With PBEsol ΔSCF on r²SCAN+rVV10 geometries, we obtain for a Cl atom (in Cl3HMo; bonded to Mo; accepting 2 H bonds from O; one of 3 alike) of the adsorbed product of the step O-MoCl4* + AlHMe2 → O-MoHCl3* + AlMe2Cl (earlier: MoCl5 binds at O-H and loses Cl as HCl) on low-cristobalite SiO2 (101) facet terminated by single silanols at 4.9/nm² (coverage 0.61 × 10¹⁴ cm⁻²) (remark: not checked against measurements; the product may have lower forms) a core-level Cl 2p3/2 binding-energy shift (relative to Cl bonded to H in gaseous HCl) of -2.19 eV.
With r²SCAN, we obtain for centrosymmetric orthorhombic HfO2 (Pbcn) (epitaxially strained to the (011) plane of the polar phase at +1% biaxial strain, in its own lowest-energy orientation) (remark: not checked against measurements) an energy relative to the polar Pca21 film of 83.4 meV per formula unit.
Calculations on Si substituting for Al at the (111) coherent twin boundary in Al (space group Fm-3m, cubic) (vs. its position in the bulk host) with RPBE on rescaled r²SCAN geometries (VASP) (remark: not checked against measurements) yield a site energy (0.0 Å from the fault's middle, in hexagonal stacking) of -0.033 eV and a site energy (2.3 Å from the fault's middle, in cubic stacking) of -0.007 eV.
Calculations on a vacancy–silicon defect pair (V(Al)–Si(Al)) in corundum (Al2O3) (charge +1, spin 3/2, about C3 symmetry, nucleus: O with 4 Al at 1.86 to 2.07 Å, 2.28 Å from the atom with the most spin, mean of 3 alike) with r²SCAN on HSE06 geometries (remark: the ground state is unsure) yield a quadrupole coupling eQVzz/h of ¹⁷O of 3.47 MHz and a net spin on the atom (in its Voronoi cell) of 0.161 electrons.